Simulation summary

Calculations on a substitutional Pt atom in the top layer of Nb(110) with rev-vdW-DF2 (remark: this method missed its lab check on pure metals) yield a substitutional formation energy E_form (Pt supplied by solid platinum, Nb removed to solid niobium) of -1.76 eV and an E_seg (vs. equivalent site 4.6 Å deep, negative when this site is preferred) of 0.16 eV.
With RPBE on rescaled rev-vdW-DF2 geometries, we obtain for a stepped Rh(211) slab with one N-for-Rh substitution in its topmost atomic plane (relaxed N position: off-site) (remark: the same calculation in rev-vdW-DF2 missed its lab check on pure metals; metastable, as the impurity lies lower away from the site) a N-on-Rh defect formation energy E_f (chemical potentials: gas-phase NH3 − 3/2 H2 for N, elemental solid for Rh) of 1.17 eV and an E_seg (vs. equivalent site 4.5 Å deep, negative when this site is preferred) of -2.54 eV.
With RPBE on rescaled rev-vdW-DF2 geometries, we obtain for substitutional Sb (Si site, 4.2 Å deep) in Si-terminated RhSi(011) (MnP prototype) (crystal axes b, a, c in order of increasing length) (remark: the same calculation in rev-vdW-DF2 missed its lab check on pure metals) a Sb-on-Si defect formation energy E_f (chemical potentials: gas-phase SbH3 − 3/2 H2 for Sb, elemental solid for Si) of 0.39 eV.
With BEEF-vdW on rescaled rev-vdW-DF2 geometries, we obtain for a single Ir-for-Sc substitution 4.9 Å under the mixed Al–Sc termination of Al3Sc(111) (remark: the same calculation in rev-vdW-DF2 missed its lab check on pure metals) a substitutional formation energy E_form (Ir supplied by solid iridium, Sc removed to solid scandium) of 1.29 eV.